DFT results

| Formula | Space group | Case | Functional | Remark | ²⁹Si Fermi contact term [MHz] | A_dip(²⁹Si) (A∥ = A_iso + 2A_dip) [MHz] |
|---|---|---|---|---|---|---|
| diamond cubic Si | - | substitutional Se impurity paired with H at an interstitial site, charge 0, spin 1/2, about C3v symmetry, nucleus: Si with 4 Si at 2.36 Å, 5.86 Å from the atom with the most spin, mean of 6 alike | HSE06 | the cell is far too small for this state; the isotropic part lacks core polarization | -16.1 | -0.53 |
| 4H-SiC | P63mc | Ru substitutional on Si, 4H polytype, charge +1, spin 1/2, on the hexagonal site of Si, about C1 symmetry, nucleus: Si with 4 C at 1.87 to 1.90 Å, 3.11 Å from the atom with the most spin | HSE06 | sensitive to the k-mesh; rough, as it's sensitive to the k-mesh; the isotropic part lacks core polarization | -15.3 | -2.35 |